Simulation summary

VReFe4 [F-43m]; DFT (PBEsol); frequency of the lowest Γ-point optical mode (negative values denote imaginary frequencies) 46.35 cm⁻¹
PdNa2S2 [#36]; PET-OMat-S (machine-learned potential); frequency of the lowest Γ-point optical mode (negative values denote imaginary frequencies) 31.65 cm⁻¹
Pt2Nb3Ta3 [#25]; DFT (PBEsol); frequency of the lowest Γ-point optical mode (negative values denote imaginary frequencies) 65.92 cm⁻¹
MoNb2Ge2 [#127]; HSE06 hybrid DFT; frequency of the lowest Γ-point optical mode (negative values denote imaginary frequencies) 93.86 cm⁻¹
TiLa2N2S2 [#139]; PET-OMAD-S (machine-learned potential); frequency of the lowest Γ-point optical mode (negative values denote imaginary frequencies) -117.6 cm⁻¹
C4H6N4O4 [#148], 2 GPa; r2SCAN+D3(BJ); frequency of the lowest Γ-point optical mode (negative values denote imaginary frequencies) 50.22 cm⁻¹
MgCu2-type Ni2Y; optPBE-vdW; frequency of the lowest Γ-point optical mode (negative values denote imaginary frequencies) 122.3 cm⁻¹
CuCoRhIr [#156]; SevenNet-l3i5 (machine-learned potential); frequency of the lowest Γ-point optical mode (negative values denote imaginary frequencies) 59.08 cm⁻¹